A neutral V(Br) center in RbGeSbBr6 [P312] (27-atom supercell) was studied in DFT-HSE06, where its theoretical E_LUMO − E_HOMO equals 1.353 eV, its total spin moment per cell equals 1 Bohr magnetons and its largest atomic spin magnetic moment equals 0.358 Bohr magnetons.

A H(O) center (3-fold site) in beta-boron trioxide [Cmc21] (sublattice concentration 1/18) was studied in DD-r2SCANH, where its theoretical E_LUMO − E_HOMO equals 4.433 eV, its total spin moment per cell equals 1 Bohr magnetons and its largest atomic spin magnetic moment equals 0.094 Bohr magnetons.

CdHg6SeTe6 [Imm2] was studied in HSEsol, where its theoretical E_LUMO − E_HOMO equals 0.000 eV.

A 2D slab of niobium selenide (Nb2Se) was studied in DFT-HSE06, where its theoretical E_LUMO − E_HOMO equals 0.000 eV.

A Cd(Ge) center in orthorhombic copper germanate [Pmma] (sublattice concentration 1/6) was studied in revPBE0 (remark: not the ground state), where its theoretical E_LUMO − E_HOMO equals 2.628 eV, its total spin moment per cell equals 4 Bohr magnetons and its largest atomic spin magnetic moment equals 0.788 Bohr magnetons.

Within MN12-SX, a neutral As-on-Ga antisite (site 1 of 3) in InGa3Al4As8 [Pm] (32-atom cell) is found to have a theoretical E_LUMO − E_HOMO of 0.183 eV.

Within GFN1-xTB (tight binding), ordered Sn0.1Si0.9 [Cm] is found to have a theoretical E_LUMO − E_HOMO of 0.155 eV.

A neutral Sb(S) center in antimony sulfobromide (SbSBr) [C2/m] (36-atom supercell) was studied in revPBE0, where its theoretical E_LUMO − E_HOMO equals 1.169 eV, its total spin moment per cell equals 1 Bohr magnetons and its largest atomic spin magnetic moment equals 0.232 Bohr magnetons.

Within DFT-r2SCAN, Se substituting for Sb (site 1 of 4) in Al6NAsSb4 [C2] (1 in 16) is found to have a theoretical E_LUMO − E_HOMO of 0.000 eV.

A neutral V(Al) center (next to 1 As and 3 Sb) in In3Al3As2Sb4 [Cm] (36-atom supercell) was studied in PBEsol+D3(BJ), where its theoretical E_LUMO − E_HOMO equals 0.000 eV.

A Sn(As) center in rubidium sodium arsenide (Rb2NaAs) [P63/mmc] (sublattice concentration 1/8) was studied in DFT-HSE06 (remark: doubtful: the run may have ended in a false, metastable or unconverged electronic or spin state), where its theoretical E_LUMO − E_HOMO equals 0.000 eV and its largest atomic spin magnetic moment equals 0.463 Bohr magnetons.

Within r2SCAN+D4, Cd5ZnS5Te [P3m1] is found to have a theoretical E_LUMO − E_HOMO of 0.176 eV.

Within r2SCAN+rVV10, a Mn(Sc) center (site 2 of 2) in barium scandium oxide (Ba3Sc4O9) [R-3m] (sublattice concentration 1/12) is found to have a theoretical E_LUMO − E_HOMO of 1.061 eV.

Sn substituting for Sb (site 2 of 2) in CsNaMg2Sb2 [P4mm] (1 in 8) was studied in DFT-HSE06, where its theoretical E_LUMO − E_HOMO equals 0.000 eV and its largest atomic spin magnetic moment equals 0.269 Bohr magnetons.

A neutral H interstitial in SrGeP2O8 [C2/c] (48-atom cell) was studied in DD-PBE0, where its theoretical E_LUMO − E_HOMO equals 3.617 eV, its total spin moment per cell equals 1 Bohr magnetons and its largest atomic spin magnetic moment equals 0.258 Bohr magnetons.

Within r2SCAN+D3(BJ)-ATM, In2Ga2AsSb3 [Amm2] is found to have a theoretical E_LUMO − E_HOMO of 0.000 eV.

A neutral V(P) center (next to 4 Ga) in Ga3AlP2Sb2 [Amm2] (32-atom supercell) was studied in DFT-HSE06, where its theoretical E_LUMO − E_HOMO equals 0.000 eV.

Within DFT-PBEsol, a neutral V(Ti) center (site 1 of 4) in Ti4Pt4GeSi3 [R3m] (36-atom supercell) is found to have a theoretical E_LUMO − E_HOMO of 0.000 eV.

A F(O) center (6-fold site) in sodium neptunium oxide (Na4NpO5) [I4/m] (sublattice concentration 1/15) was studied in DFT-HSE06, where its theoretical E_LUMO − E_HOMO equals 0.987 eV, its total spin moment per cell equals 4 Bohr magnetons and its largest atomic spin magnetic moment equals 1.717 Bohr magnetons.

Within DFT-HSE06, an Ir(Si) center in tetragonal silicon disulfide [I-42d] (sublattice concentration 1/8) (remark: doubtful: the run may have ended in a false, metastable or unconverged electronic or spin state) is found to have a theoretical E_LUMO − E_HOMO of 0.000 eV.

Within SG4, a Hf(In) center (site 1 of 6) in In6GaAs5Sb2 [Cm] (sublattice concentration 1/18) is found to have a theoretical E_LUMO − E_HOMO of 0.000 eV.

Within DD-r2SCANH, a Sb(Se) center (site 3 of 3) in ordered KTe0.5Se1.5 [P21/c] (sublattice concentration 1/12) (remark: doubtful: the k-mesh, or the interpolation on it, may be too coarse) is found to have a theoretical E_LUMO − E_HOMO of 0.488 eV.

Within MS1, ReSTe [I-4m2] is found to have a theoretical E_LUMO − E_HOMO of 0.191 eV.

Within DFT-PBEsol, a Sb(Se) center (site 2 of 2) in Ag2HgSiSe3Te [Cm] (sublattice concentration 1/12) is found to have a theoretical E_LUMO − E_HOMO of 0.000 eV.

Ti substituting for In in wolframite-type InVO4 [P2/c] (1 in 4) was studied in DFT (LDA), where its theoretical E_LUMO − E_HOMO equals 0.000 eV.

Within DFT-HSE06, a neutral Li interstitial in LaBrI2 [P21/m] (32-atom cell) is found to have a theoretical E_LUMO − E_HOMO of 0.000 eV.

Within r2SCAN+rVV10, a C(N) center (next to 4 Sc and 2 Y) in yttrium scandium indium nitride (YSc6InN8) [C2/m] (sublattice concentration 1/16) is found to have a theoretical E_LUMO − E_HOMO of 0.150 eV.

Within DFT-r2SCAN, an Al(Pt) center in Ba-Pt compound BaPt [P63/mmc] (25% Al doping) is found to have a theoretical E_LUMO − E_HOMO of 0.000 eV.

A Cl(O) center in lanthanum vanadate (LaVO4) [I41/a] (3.12% Cl doping) was studied in DFT-r2SCAN, where its theoretical E_LUMO − E_HOMO equals 1.049 eV.

N substituting for C (site 1 of 4) in Ge11SiC4 [Pm] (1 in 8) was studied in optB86b-vdW, where its theoretical E_LUMO − E_HOMO equals 0.000 eV.

Within r2SCAN+rVV10, a Be(S) center (site 3 of 3) in titanium trisulfide (TiS3) [P21/m] (sublattice concentration 1/24) (remark: doubtful: the moment doesn't fit the electron count, so bands are partly filled on this k-mesh) is found to have a theoretical E_LUMO − E_HOMO of 0.000 eV.

Within DFT-r2SCAN, a neutral Cl vacancy (2-fold site) in KAgCl3 [C2/c] (30-atom cell) is found to have a theoretical E_LUMO − E_HOMO of 0.000 eV.